Relaxed structures from a DFT study of Ti on In's site in InAl3P4 (P-43m)

They can include metastable forms and reference structures, such as a clean host or a free molecule. Learned potentials proposed many of the starting structures, and made any amorphous part.

A periodic cell (Al18In5P24Ti, charge +1), relaxed in r2SCAN with forces of up to 0.13 eV/Å left:
48
Lattice="-5.5794 -5.5794 5.5794 -5.5794 5.5794 5.5794 -5.5794 0 -11.1589" pbc="T T T"
Al -8.369 0.04 -8.365
P -7.043 1.473 -7.017
Al -8.361 -2.784 -5.614
In -5.584 -0.004 -5.567
Al -8.372 2.8 -5.545
P -9.763 -4.177 -4.188
P -7.047 -1.472 -4.128
P -9.699 1.447 -4.121
Al -11.187 -2.785 -2.79
Al -8.363 -0.01 -2.787
Al -2.793 -0.022 -2.792
Al -11.121 2.803 -2.797
Al -5.575 2.781 -2.786
P -7.043 -4.127 -1.471
P -9.695 -1.479 -1.474
P -4.136 -1.452 -1.46
P -7.035 1.449 -1.455
P -12.599 1.475 -1.476
P -9.699 4.134 -1.45
Al -8.367 -2.803 -0.002
In -11.143 -0.003 -0.023
In -5.588 -0.002 0.012
Al -8.367 2.784 -0.002
P -1.397 -1.388 1.393
P -9.701 1.449 1.449
P -7.035 4.137 1.442
P -9.694 -4.127 1.464
P -7.035 -1.475 1.465
P -12.597 -1.449 1.451
P -4.138 1.475 1.473
Al -5.55 -2.788 2.782
Al -13.942 -0.023 2.784
Al -8.372 -0.011 2.78
Al -11.162 2.78 2.779
Al -5.617 2.804 2.791
P -9.686 -1.474 4.12
P -4.111 -1.445 4.107
P -7.037 1.445 4.116
P -6.974 -4.179 4.184
Al -8.363 2.799 5.54
Ti -5.579 -5.571 5.58
Al -8.374 -2.785 5.609
In -11.149 -0.004 5.556
In -5.577 0.006 5.575
P -7.046 -1.439 7.044
P -9.693 1.471 7.012
Al -8.367 0.042 8.36
P -9.763 -1.386 9.762

A periodic cell (Al18In5P24Ti, charge -1, atomic moments summing to 1.5 μB), relaxed in r2SCAN:
48
Lattice="-5.5794 -5.5794 5.5794 -5.5794 5.5794 5.5794 -5.5794 0 -11.1589" pbc="T T T"
P -7.034 1.459 -7.044
Al -8.379 -2.799 -5.57
In -5.578 0.002 -5.598
Al -8.377 2.801 -5.6
P -9.725 -4.144 -4.152
P -7.028 -1.448 -4.129
P -9.704 1.46 -4.128
Al -11.142 -2.798 -2.809
Al -5.579 -2.787 -2.792
Al -8.37 0.004 -2.799
Al -2.775 0.022 -2.779
Al -11.177 2.802 -2.804
P -7.03 -4.125 -1.453
P -4.117 -1.458 -1.466
P -9.699 -1.45 -1.456
P -12.617 1.457 -1.459
P -7.033 1.452 -1.456
P -9.695 4.123 -1.465
Al -8.367 -2.788 -0.002
In -11.166 0 -0.007
In -5.563 0 -0.003
Al -8.368 2.795 -0.003
P -9.705 -4.125 1.447
P -7.033 -1.447 1.447
P -1.432 -1.431 1.429
P -12.615 -1.454 1.458
P -9.703 1.453 1.452
P -4.119 1.457 1.457
P -7.043 4.126 1.458
Al -11.159 -2.788 2.784
Al -5.594 -2.8 2.801
Al -13.96 0.022 2.773
Al -8.363 0.004 2.791
Al -2.778 -0.017 2.779
Al -5.561 2.804 2.798
P -7.013 -4.143 4.149
P -4.123 -1.458 4.122
P -9.706 -1.45 4.118
P -7.033 1.461 4.124
Ti -5.578 -5.577 5.576
Al -8.358 -2.797 5.564
In -11.156 -0.001 5.587
In -5.578 -0.003 5.575
Al -8.357 2.801 5.597
P -7.035 -1.455 7.031
P -9.704 1.458 7.036
Al -8.38 -0.015 8.375
P -9.724 -1.433 9.725

A periodic cell (Al18In5P24Ti, charge -3), relaxed in r2SCAN with forces of up to 0.21 eV/Å left:
48
Lattice="-5.5794 -5.5794 5.5794 -5.5794 5.5794 5.5794 -5.5794 0 -11.1589" pbc="T T T"
Ti -5.658 -0.017 -11
Al -8.357 0.051 -8.379
P -9.679 -1.458 -7.045
P -7.031 1.481 -7.028
Al -8.362 -2.812 -5.597
In -11.14 -0.005 -5.584
In -5.563 0.023 -5.591
Al -8.391 2.866 -5.621
P -9.691 -4.164 -4.178
P -12.604 -1.46 -4.126
P -7.036 -1.433 -4.137
P -9.674 1.473 -4.143
Al -11.139 -2.827 -2.841
Al -5.585 -2.759 -2.789
Al -13.961 -0.029 -2.767
Al -8.362 0.018 -2.795
Al -2.76 0.023 -2.776
Al -11.132 2.789 -2.812
P -7.037 -4.099 -1.452
P -9.697 -1.455 -1.473
P -4.117 -1.445 -1.456
P -12.597 1.447 -1.474
P -9.683 4.131 -1.466
P -15.363 -1.297 -1.357
P -7.03 1.478 -1.444
Al -8.357 -2.755 0.007
In -11.133 0.008 -0.009
In -5.566 0.017 0.019
Al -8.359 2.81 0.013
P -9.693 -4.1 1.464
P -7.015 -1.452 1.478
P -1.499 -1.464 1.492
P -12.594 -1.442 1.459
P -9.698 1.48 1.474
P -4.13 1.491 1.48
P -7.033 4.146 1.462
Al -11.144 -2.761 2.795
Al -5.558 -2.846 2.822
Al -13.937 0.005 2.761
Al -8.353 0.017 2.797
Al -5.541 2.87 2.839
P -9.674 -1.451 4.14
P -7.016 1.473 4.118
P -6.957 -4.21 4.171
Al -8.312 -2.837 5.572
In -11.149 0.011 5.569
Al -8.359 2.782 5.565
P -9.679 1.442 7.036

A periodic cell (Al18In5P24Ti, charge -3, atomic moments summing to 1.5 μB), relaxed in r2SCAN:
48
Lattice="-5.5794 -5.5794 5.5794 -5.5794 5.5794 5.5794 -5.5794 0 -11.1589" pbc="T T T"
Al -8.355 -0.012 -8.374
P -7.028 1.46 -7.045
Al -8.393 -2.795 -5.567
In -11.146 -0.005 -5.574
In -5.573 -0.007 -5.594
Al -8.38 2.82 -5.611
Ti -11.15 5.556 -5.557
P -9.722 -4.144 -4.153
P -7.033 -1.443 -4.131
P -9.702 1.476 -4.127
Al -11.139 -2.793 -2.823
Al -5.576 -2.776 -2.787
Al -13.955 -0.015 -2.773
Al -8.377 -0.004 -2.807
Al -2.78 0.045 -2.785
Al -11.184 2.821 -2.809
P -7.033 -4.118 -1.459
P -4.115 -1.455 -1.463
P -9.701 -1.445 -1.459
P -12.616 1.459 -1.457
P -7.034 1.456 -1.458
P -9.695 4.125 -1.47
Al -8.358 -2.773 -0.002
In -11.168 -0.012 -0.004
In -5.57 0.011 -0.001
Al -8.362 2.8 -0.001
P -9.706 -4.107 1.442
P -1.459 -1.428 1.438
P -9.707 1.467 1.447
P -12.618 -1.457 1.461
P -7.028 -1.453 1.457
P -4.122 1.449 1.465
P -7.038 4.13 1.453
Al -11.152 -2.782 2.791
Al -5.596 -2.843 2.81
Al -13.969 0.01 2.759
Al -8.364 0.028 2.783
Al -5.566 2.791 2.796
P -9.691 -1.452 4.115
P -4.129 -1.467 4.12
P -7.036 1.461 4.128
P -7.003 -4.174 4.161
Al -8.352 -2.834 5.562
In -11.15 0.013 5.573
Al -8.365 2.784 5.596
P -7.034 -1.458 7.027
P -9.697 1.445 7.04
P -9.725 -1.424 9.712

A periodic cell (Al18In5P24Ti, atomic moments summing to 0.8 μB), relaxed in r2SCAN:
48
Lattice="-5.5794 -5.5794 5.5794 -5.5794 5.5794 5.5794 -5.5794 0 -11.1589" pbc="T T T"
Al -8.349 0.009 -8.386
P -7.025 1.456 -7.034
P -9.745 4.146 -6.98
Al -8.362 -2.78 -5.595
In -5.567 0.001 -5.578
Al -8.366 2.788 -5.577
P -9.74 -4.139 -4.185
P -7.031 -1.453 -4.13
P -9.697 1.449 -4.123
Al -11.163 -2.79 -2.801
Al -8.363 -0.003 -2.791
Al -2.772 0.001 -2.772
Al -11.15 2.797 -2.803
P -7.046 -4.124 -1.473
P -9.697 -1.462 -1.465
P -4.125 -1.456 -1.459
P -12.61 1.463 -1.468
P -7.032 1.454 -1.453
P -9.697 4.127 -1.463
Al -8.367 -2.792 -0.003
In -11.157 -0.002 -0.016
In -5.577 -0.002 0.005
Al -8.367 2.793 -0.002
P -9.704 1.454 1.448
P -9.689 -4.123 1.466
P -12.609 -1.453 1.452
P -7.036 -1.459 1.457
P -4.128 1.463 1.463
P -7.036 4.13 1.454
Al -11.157 -2.79 2.789
Al -5.575 -2.792 2.793
Al -13.963 0.001 2.765
Al -8.372 -0.002 2.784
Al -11.159 2.79 2.782
Al -5.587 2.799 2.798
P -9.702 -1.456 4.12
P -4.11 -1.446 4.105
P -7.038 1.449 4.119
P -6.997 -4.14 4.181
Ti -5.581 -5.573 5.58
Al -8.373 -2.78 5.591
In -11.164 0 5.567
In -5.575 0.001 5.575
Al -8.37 2.786 5.571
P -7.045 -1.44 7.045
P -9.711 1.454 7.029
P -6.995 4.145 6.978
Al -8.388 0.009 8.381

A periodic cell (Al36In11P48Ti, charge +1), relaxed in r2SCAN:
96
Lattice="5.5794 11.1589 5.5794 5.5794 5.5794 -11.1589 -5.5794 11.1589 -5.5794" pbc="T T T"
Al 0.033 13.958 -13.947
P 1.456 15.292 -12.6
In 0.001 11.176 -11.152
Al 2.789 19.527 -11.158
Al 2.795 8.373 -11.126
Al 2.796 13.953 -11.15
In 0.001 16.752 -11.147
P 4.128 9.722 -9.705
P 1.459 12.626 -9.694
P -1.455 15.289 -9.704
P 4.124 15.295 -9.7
P 1.461 18.203 -9.697
P 4.127 20.864 -9.705
P 7.042 23.766 -9.695
Al 2.79 5.616 -8.369
Al -0.011 8.384 -8.358
Al 5.553 8.373 -8.374
Al -2.793 11.196 -8.368
Al 2.788 11.167 -8.362
Al 0.006 13.965 -8.367
Al 5.575 13.954 -8.373
Al 2.786 16.743 -8.362
Al 5.58 19.529 -8.365
Al 2.794 22.32 -8.375
P 4.129 23.791 -7.056
P 4.121 7.047 -7.03
P 1.454 9.71 -7.034
P 7.031 9.688 -7.047
P -1.452 12.626 -7.038
P 4.12 12.629 -7.038
P 1.454 15.294 -7.022
P 7.022 15.295 -7.031
P 4.111 18.212 -7.034
P 7.045 20.849 -7.022
P 1.457 20.873 -7.035
Al 2.8 2.805 -5.59
In 0.006 5.596 -5.577
Al 2.791 8.385 -5.573
Ti -5.579 11.156 -5.578
In 0.012 11.174 -5.579
In 5.584 11.171 -5.591
Al -2.794 13.952 -5.605
Al 2.79 13.956 -5.574
Al 8.371 13.959 -5.609
In -0.012 16.751 -5.574
In 5.565 16.756 -5.579
Al 2.776 19.537 -5.573
Al -2.79 8.378 -5.545
P -4.193 12.552 -4.193
P 9.77 15.354 -4.186
P 1.464 7.046 -4.12
P -1.442 9.713 -4.124
P 4.137 9.715 -4.126
P 1.461 12.624 -4.117
P 7.057 12.634 -4.132
P -1.468 15.268 -4.127
P 4.123 15.295 -4.122
P 1.446 18.213 -4.1
P 7.024 18.207 -4.117
P 4.102 20.877 -4.112
Al 0.032 2.793 -2.784
Al -2.78 5.569 -2.78
Al 2.796 5.587 -2.791
Al 0.008 8.374 -2.783
Al 5.584 8.376 -2.789
Al -2.79 11.136 -2.79
Al 2.796 11.163 -2.793
Al -0.001 13.948 -2.789
Al 5.583 13.957 -2.801
Al 2.783 16.741 -2.784
Al -0.032 19.539 -2.786
P 1.455 4.141 -1.451
P -1.463 7.048 -1.462
P 4.12 7.05 -1.459
P 1.459 9.716 -1.456
P -1.472 12.618 -1.471
P 4.123 12.631 -1.466
P 1.453 15.284 -1.452
P 7.045 15.296 -1.476
P -1.464 18.189 -1.463
P 4.101 18.213 -1.449
P 1.391 20.933 -1.388
In 0 5.605 -0.001
Al 2.784 8.374 -0.003
In 0 11.165 0
In 5.579 11.175 -0.014
Al 2.792 13.949 0.002
In -0.001 16.739 0.001
P 4.126 9.716 1.443
P 7.041 12.629 1.444
P 1.462 7.044 1.463
P 1.471 12.618 1.473
P 4.136 15.268 1.466
Al 2.781 5.569 2.783
Al 2.791 11.138 2.792
P 4.195 12.551 4.196

A periodic cell (Al36In11P48Ti, charge -1, atomic moments summing to 1.4 μB), relaxed in r2SCAN:
96
Lattice="5.5794 11.1589 5.5794 5.5794 5.5794 -11.1589 -5.5794 11.1589 -5.5794" pbc="T T T"
P 1.453 15.282 -12.619
Al 2.784 13.951 -11.164
In -0.002 16.745 -11.173
Al 2.79 19.53 -11.16
P 4.124 9.699 -9.704
P 1.459 12.615 -9.702
P -1.451 15.285 -9.709
P 4.128 15.279 -9.707
P 1.458 18.194 -9.7
P 4.128 20.865 -9.706
Al 5.596 8.351 -8.386
Al 2.79 11.149 -8.373
Al -0.004 13.943 -8.37
Al 5.586 13.951 -8.363
Al 2.792 16.732 -8.371
Al 5.584 19.529 -8.369
Al 2.79 22.315 -8.366
Al 5.557 25.122 -8.387
P 4.114 7.04 -7.046
P 1.45 9.705 -7.031
P 7.031 9.704 -7.034
P -1.468 12.619 -7.045
P 4.117 12.617 -7.041
P 1.451 15.282 -7.036
P 7.041 15.281 -7.03
P 4.119 18.196 -7.04
P 1.452 20.863 -7.031
P 7.035 20.863 -7.031
P 4.119 23.776 -7.037
Al 2.788 8.364 -5.583
In -0.014 11.166 -5.581
In 5.583 11.166 -5.579
Al -2.807 13.93 -5.562
Al 2.789 13.949 -5.579
Al 8.389 13.964 -5.554
In 0.001 16.746 -5.576
In 5.59 16.745 -5.581
Al 2.793 19.529 -5.576
Al 8.383 19.51 -5.594
In 5.576 22.32 -5.583
P -4.151 12.588 -4.15
P 9.738 15.312 -4.156
P 1.457 7.035 -4.12
P -1.46 9.703 -4.126
P 4.123 9.703 -4.129
P 1.459 12.615 -4.12
P 7.035 12.615 -4.118
P -1.455 15.284 -4.129
P 4.127 15.284 -4.128
P 1.461 18.195 -4.122
P 7.044 18.194 -4.117
P 4.129 20.863 -4.125
Al 2.786 5.57 -2.789
Al -0.006 8.371 -2.795
Al 5.579 8.37 -2.79
Al -2.808 11.174 -2.808
Al 2.788 11.152 -2.788
Al 5.581 13.949 -2.786
Al -0.003 13.951 -2.789
Al -2.784 16.735 -2.784
Al 2.792 16.736 -2.789
Al 8.385 16.71 -2.806
Al 0.024 19.544 -2.769
Al 5.582 19.522 -2.794
Al 2.771 22.29 -2.773
P 1.455 4.119 -1.456
P -1.461 7.037 -1.461
P 4.118 7.038 -1.462
P 1.452 9.699 -1.452
P -1.461 12.618 -1.46
P 4.118 12.616 -1.459
P 1.452 15.285 -1.451
P -1.462 18.204 -1.461
P 4.121 18.197 -1.46
P 7.032 15.283 -1.449
P 1.423 20.891 -1.419
Ti -0.004 0.006 -0.003
In -0.001 5.576 -0.001
Al 2.795 8.371 0.007
In -0.001 11.168 -0.001
In 5.578 11.165 0.012
Al 8.365 13.943 0.003
Al 2.789 13.95 0.006
In 5.575 16.741 -0.003
In -0.001 16.758 0
Al 2.772 19.543 -0.02
P 1.458 7.034 1.459
P 4.127 9.701 1.461
P 1.458 12.613 1.459
P 7.041 12.615 1.464
P 4.127 15.283 1.456
P 1.46 18.202 1.462
Al 2.808 11.173 2.809
Al 5.564 13.93 2.805
Al 2.784 16.733 2.785
P 4.147 12.592 4.149

A periodic cell (Al36In11P48Ti, atomic moments summing to 0.8 μB), relaxed in r2SCAN:
96
Lattice="5.5794 11.1589 5.5794 5.5794 5.5794 -11.1589 -5.5794 11.1589 -5.5794" pbc="T T T"
Ti 0.001 16.737 -16.735
Al 0.002 13.97 -13.968
P 1.453 15.289 -12.614
P 4.117 23.778 -12.619
Al 2.791 8.366 -11.152
In -0.002 11.177 -11.163
Al 2.787 13.952 -11.16
In -0.002 16.749 -11.162
Al 2.791 19.525 -11.162
In 5.578 22.325 -11.159
P 4.127 9.708 -9.708
P 1.459 12.622 -9.698
P -1.453 15.287 -9.709
P 4.124 15.287 -9.707
P 1.459 18.197 -9.7
P 7.041 18.194 -9.69
P 4.124 20.863 -9.706
Al -0.005 8.375 -8.366
Al 5.577 8.351 -8.392
Al -2.798 11.16 -8.36
Al 2.789 11.155 -8.371
Al 0.003 13.958 -8.368
Al 5.577 13.95 -8.371
Al 2.789 16.736 -8.367
Al 8.377 16.737 -8.355
Al 5.578 19.529 -8.367
Al 2.789 22.316 -8.371
Al 8.366 22.311 -8.366
P 7.033 9.688 -7.05
P 4.121 23.791 -7.053
P 4.116 7.041 -7.044
P 1.451 9.708 -7.033
P -1.457 12.625 -7.046
P 4.115 12.62 -7.042
P 1.453 15.293 -7.025
P 7.026 15.285 -7.035
P 9.733 18.148 -6.974
P 4.114 18.202 -7.035
P 1.454 20.866 -7.031
P 7.033 20.859 -7.028
Al 2.788 2.795 -5.584
In 0 5.579 -5.573
Al -2.789 8.374 -5.573
Al 2.79 8.373 -5.581
In -0.003 11.171 -5.58
In 5.581 11.16 -5.594
Al -2.791 13.946 -5.582
Al 2.79 13.951 -5.578
Al 8.368 13.954 -5.582
In 5.578 16.748 -5.579
In -0.002 16.757 -5.569
Al 2.786 19.533 -5.571
P -4.152 12.57 -4.181
P 9.731 15.331 -4.183
P 1.463 7.037 -4.122
P -1.446 9.706 -4.122
P 4.13 9.707 -4.129
P 1.46 12.618 -4.119
P 7.037 12.614 -4.128
P -1.454 15.28 -4.127
P 4.124 15.287 -4.125
P 1.456 18.212 -4.1
P 7.03 18.201 -4.115
P 4.119 20.875 -4.123
Al 0.005 2.77 -2.767
Al 2.789 5.575 -2.789
Al 0.005 8.37 -2.789
Al 5.581 8.372 -2.79
Al -2.796 11.157 -2.801
Al 2.791 11.155 -2.791
Al 0.001 13.949 -2.788
Al 5.578 13.947 -2.794
Al -2.787 16.731 -2.791
Al 2.791 16.737 -2.784
Al 8.372 16.738 -2.8
Al -0.002 19.553 -2.765
P 1.454 4.127 -1.452
P -1.463 7.042 -1.463
P 4.118 7.042 -1.461
P 1.456 9.706 -1.451
P -1.463 12.616 -1.467
P 4.118 12.62 -1.461
P 7.032 15.286 -1.463
P 4.121 18.198 -1.452
P 1.455 15.283 -1.45
P 1.43 20.911 -1.392
In -0.001 5.592 -0.002
Al 2.792 8.372 0.004
In 0 11.168 0
In 5.578 11.168 0.001
Al 2.788 13.945 0.007
P 1.461 7.038 1.462
P 4.126 9.711 1.457
P 7.04 12.619 1.458
P 4.129 15.266 1.471
P 1.459 18.196 1.46

A periodic cell (Al18In5P24Ti, charge +1), relaxed in HSE06:
48
Lattice="-5.5794 -5.5794 5.5794 -5.5794 5.5794 5.5794 -5.5794 0 -11.1589" pbc="T T T"
P -7.047 1.472 -7.017
Al -8.368 -2.79 -5.616
In -5.584 0.001 -5.565
Al -8.376 2.808 -5.55
P -9.776 -4.185 -4.198
P -7.049 -1.476 -4.132
P -12.624 -1.438 -4.112
P -9.699 1.449 -4.127
Al -11.188 -2.791 -2.792
Al -8.366 -0.01 -2.792
Al -2.783 -0.023 -2.785
Al -11.123 2.807 -2.805
Al -5.577 2.779 -2.784
P -7.044 -4.132 -1.479
P -9.698 -1.481 -1.474
P -4.138 -1.451 -1.459
P -7.037 1.444 -1.453
P -12.599 1.477 -1.482
P -9.704 4.134 -1.449
Al -8.368 -2.81 -0.004
In -11.146 -0.002 -0.026
In -5.587 -0.004 0.017
Al -8.367 2.785 -0.003
P -1.383 -1.375 1.378
P -9.698 1.444 1.448
P -7.03 4.135 1.441
P -9.69 -4.131 1.473
P -7.038 -1.481 1.466
P -12.597 -1.449 1.451
P -4.137 1.477 1.473
Al -5.548 -2.79 2.786
Al -13.952 -0.022 2.777
Al -8.368 -0.011 2.785
Al -2.784 0.039 2.785
Al -11.16 2.779 2.776
Al -5.611 2.809 2.798
P -9.685 -1.478 4.124
P -4.108 -1.441 4.106
P -7.035 1.451 4.119
P -6.961 -4.186 4.194
Al -8.361 2.805 5.544
Ti -5.583 -5.564 5.582
Al -8.366 -2.789 5.61
In -11.147 -0.001 5.556
In -5.577 0.004 5.574
P -9.69 1.472 7.014
Al -8.374 0.037 8.367
P -9.78 -1.369 9.78

A periodic cell (Al18In5P24Ti, net moment 1 μB), relaxed in HSE06:
48
Lattice="-5.5794 -5.5794 5.5794 -5.5794 5.5794 5.5794 -5.5794 0 -11.1589" pbc="T T T"
P -7.03 1.457 -7.037
P -9.751 4.151 -6.983
Al -8.369 -2.786 -5.592
In -5.568 0.003 -5.582
Al -8.374 2.792 -5.584
P -9.746 -4.141 -4.182
P -7.033 -1.453 -4.134
P -9.696 1.448 -4.127
Al -11.163 -2.791 -2.803
Al -5.581 -2.789 -2.798
Al -8.365 -0.003 -2.791
Al -2.772 0.004 -2.768
Al -11.151 2.795 -2.807
P -7.047 -4.125 -1.472
P -9.702 -1.462 -1.462
P -4.123 -1.461 -1.457
P -12.61 1.465 -1.466
P -7.03 1.453 -1.454
P -9.698 4.127 -1.465
Al -8.368 -2.793 -0.002
In -11.159 0 -0.012
In -5.571 0 0.004
Al -8.367 2.793 -0.003
P -12.611 -1.458 1.449
P -9.703 1.454 1.449
P -9.691 -4.126 1.465
P -7.031 -1.46 1.453
P -4.124 1.467 1.462
P -7.037 4.128 1.459
Al -11.155 -2.789 2.79
Al -5.573 -2.79 2.796
Al -13.963 0.003 2.76
Al -8.369 -0.004 2.783
Al -2.769 0.006 2.769
Al -5.585 2.797 2.801
P -9.702 -1.454 4.126
P -4.11 -1.441 4.11
P -7.042 1.449 4.12
P -6.989 -4.142 4.177
Ti -5.579 -5.571 5.58
Al -8.366 -2.786 5.585
In -11.167 0.002 5.571
In -5.579 -0.001 5.575
Al -8.363 2.79 5.58
P -7.047 -1.441 7.044
P -9.709 1.455 7.032
P -6.987 4.149 6.979
Al -8.387 0.007 8.384

A periodic cell (Al18In5P24Ti, charge -1, net moment 2 μB), relaxed in HSE06:
48
Lattice="-5.5794 -5.5794 5.5794 -5.5794 5.5794 5.5794 -5.5794 0 -11.1589" pbc="T T T"
P -7.032 1.451 -7.044
Al -8.386 -2.801 -5.568
In -5.572 0 -5.599
Al -8.385 2.798 -5.613
P -9.719 -4.14 -4.145
P -7.029 -1.449 -4.135
P -9.698 1.459 -4.125
Al -11.145 -2.804 -2.814
Al -5.58 -2.78 -2.787
Al -13.958 -0.018 -2.776
Al -8.367 0.002 -2.795
Al -2.773 0.024 -2.781
Al -11.183 2.799 -2.809
P -7.035 -4.12 -1.452
P -4.108 -1.461 -1.461
P -9.71 -1.449 -1.459
P -12.613 1.455 -1.452
P -7.029 1.462 -1.462
P -9.697 4.117 -1.47
Al -8.368 -2.777 -0.003
In -11.168 -0.003 0.002
In -5.566 -0.002 -0.011
Al -8.367 2.797 -0.002
P -9.702 -4.121 1.445
P -1.435 -1.435 1.433
P -4.122 1.455 1.445
P -12.628 -1.461 1.454
P -7.027 -1.447 1.452
P -9.706 1.46 1.455
P -7.034 4.12 1.462
Al -11.155 -2.779 2.779
Al -5.592 -2.802 2.807
Al -13.963 0.024 2.772
Al -8.368 0.002 2.79
Al -2.777 -0.017 2.77
Al -5.553 2.798 2.803
P -7.017 -4.142 4.138
P -9.705 -1.452 4.13
P -4.122 -1.45 4.122
P -7.038 1.459 4.121
Ti -5.579 -5.573 5.577
Al -8.347 -2.802 5.563
In -11.16 0.002 5.588
In -5.576 0.002 5.574
Al -8.353 2.797 5.607
P -7.031 -1.448 7.03
P -9.705 1.451 7.041
P -9.724 -1.433 9.72

A periodic cell (Al18In5P24Ti, charge -3), relaxed in HSE06 with forces of up to 0.10 eV/Å left:
48
Lattice="-5.5794 -5.5794 5.5794 -5.5794 5.5794 5.5794 -5.5794 0 -11.1589" pbc="T T T"
Al -8.339 0.016 -8.37
P -9.699 -1.449 -7.031
P -7.011 1.475 -7.035
Al -8.396 -2.789 -5.564
In -11.133 0.019 -5.56
In -5.558 -0.017 -5.585
Al -8.386 2.835 -5.618
Ti -11.126 5.564 -5.535
P -9.709 -4.151 -4.145
P -12.607 -1.445 -4.127
P -7.035 -1.434 -4.129
P -9.689 1.488 -4.119
Al -11.131 -2.792 -2.831
Al -5.566 -2.747 -2.785
Al -13.94 0.008 -2.753
Al -8.368 -0.008 -2.791
Al -2.772 0.056 -2.777
Al -11.181 2.84 -2.823
P -7.024 -4.104 -1.457
P -9.701 -1.443 -1.454
P -4.109 -1.441 -1.453
P -7.017 1.467 -1.453
P -9.689 4.132 -1.471
P -12.598 1.486 -1.446
Al -8.345 -2.749 0.004
In -11.156 -0.016 0.005
In -5.569 0.018 0.01
Al -8.356 2.821 0.005
P -9.693 -4.102 1.444
P -1.45 -1.406 1.417
P -12.611 -1.458 1.459
P -7.01 -1.454 1.476
P -9.698 1.475 1.453
P -4.12 1.456 1.476
P -7.03 4.141 1.462
Al -5.581 -2.854 2.843
Al -11.134 -2.757 2.794
Al -13.948 0.004 2.766
Al -8.362 0.027 2.787
Al -5.562 2.784 2.813
P -9.685 -1.446 4.139
P -7.039 1.463 4.145
P -6.986 -4.182 4.194
Al -8.333 -2.84 5.58
In -11.152 0.028 5.58
Al -8.368 2.777 5.609
P -9.693 1.443 7.061
P -9.737 -1.404 9.719

A periodic cell (Al18In5P24Ti, charge -3, net moment 2 μB), relaxed in HSE06:
48
Lattice="-5.5794 -5.5794 5.5794 -5.5794 5.5794 5.5794 -5.5794 0 -11.1589" pbc="T T T"
Al -8.351 -0.016 -8.37
P -7.024 1.461 -7.045
Al -8.392 -2.787 -5.567
In -11.144 -0.002 -5.57
In -5.576 -0.013 -5.595
Al -8.38 2.82 -5.613
Ti -11.144 5.569 -5.56
P -9.71 -4.134 -4.139
P -7.029 -1.446 -4.126
P -9.701 1.48 -4.125
Al -11.138 -2.785 -2.819
Al -5.572 -2.778 -2.784
Al -13.951 -0.016 -2.772
Al -8.378 -0.006 -2.808
Al -2.785 0.046 -2.791
Al -11.187 2.823 -2.808
P -7.03 -4.12 -1.458
P -4.115 -1.452 -1.459
P -9.697 -1.445 -1.455
P -12.616 1.46 -1.452
P -7.035 1.454 -1.459
P -9.696 4.122 -1.466
Al -8.355 -2.775 0
In -11.17 -0.019 -0.006
In -5.571 0.015 -0.002
Al -8.36 2.798 0.001
P -9.712 -4.109 1.436
P -1.46 -1.432 1.435
P -9.712 1.464 1.44
P -12.617 -1.46 1.461
P -7.028 -1.448 1.457
P -4.12 1.443 1.464
P -7.035 4.131 1.452
Al -11.151 -2.784 2.792
Al -5.597 -2.841 2.804
Al -13.965 0.006 2.765
Al -8.368 0.032 2.78
Al -5.566 2.783 2.792
P -4.134 -1.465 4.12
P -9.694 -1.449 4.115
P -7.035 1.458 4.13
P -7.014 -4.164 4.151
Al -8.358 -2.832 5.561
In -11.151 0.015 5.573
Al -8.367 2.779 5.597
P -7.035 -1.458 7.023
P -9.699 1.44 7.041
P -9.724 -1.433 9.703

A periodic cell (Al18In5P24Ti, charge +1), relaxed in DD-RSH-CAM with forces of up to 0.13 eV/Å left:
48
Lattice="-5.5794 -5.5794 5.5794 -5.5794 5.5794 5.5794 -5.5794 0 -11.1589" pbc="T T T"
Al -8.361 0.039 -8.375
P -7.05 1.475 -7.018
Al -8.37 -2.792 -5.616
In -5.584 0.001 -5.565
Al -8.378 2.81 -5.55
P -9.782 -4.19 -4.204
P -7.053 -1.479 -4.131
P -12.628 -1.439 -4.108
P -9.697 1.451 -4.126
Al -11.189 -2.793 -2.794
Al -8.366 -0.011 -2.792
Al -2.78 -0.022 -2.783
Al -11.124 2.81 -2.808
Al -5.577 2.779 -2.784
P -7.048 -4.13 -1.482
P -9.695 -1.485 -1.478
P -4.135 -1.453 -1.461
P -7.039 1.446 -1.455
P -12.601 1.48 -1.485
P -9.702 4.132 -1.452
Al -8.368 -2.81 -0.004
In -11.146 -0.002 -0.028
In -5.587 -0.004 0.018
Al -8.367 2.786 -0.002
P -1.379 -1.369 1.373
P -9.696 1.446 1.449
P -7.032 4.135 1.444
P -9.687 -4.129 1.476
P -12.599 -1.45 1.453
P -7.039 -1.485 1.47
P -4.136 1.481 1.477
Al -5.548 -2.792 2.789
Al -13.954 -0.022 2.775
Al -8.368 -0.011 2.786
Al -11.16 2.779 2.775
Al -5.611 2.812 2.8
P -9.68 -1.482 4.122
P -4.104 -1.443 4.102
P -7.037 1.453 4.118
P -6.956 -4.191 4.2
Al -8.358 2.808 5.544
Ti -5.582 -5.565 5.582
Al -8.363 -2.791 5.611
In -11.146 -0.001 5.555
In -5.577 0.002 5.574
P -9.688 1.475 7.016
Al -8.376 0.038 8.369
P -9.784 -1.365 9.784
